* W10CuAg in Immm: r2SCAN formation energy 0.40 eV/atom
* K₃Ta₂PO₉ in P3̄m1: BLYP (remark: doubtful: it includes the strain energy of another functional's geometry) formation energy -2.40 eV/atom
* Ti₂Os₃P₂ in R3m: PBEsol formation energy -0.45 eV/atom
* Be₄Te₃O in P4̄3m: rVV10 formation energy -0.57 eV/atom